{"compound": "BGa3P4", "space_group": "Pmm2, No. 25", "method": "r2SCAN", "remark": "without LO-TO splitting", "highest zone-center phonon frequency [cm-1]": 653}
{"compound": "Al2InP2Sb", "space_group": "I-4m2, No. 119", "system": "at 2 GPa", "method": "PBEsol", "remark": "without LO-TO splitting", "highest zone-center phonon frequency [cm-1]": 406}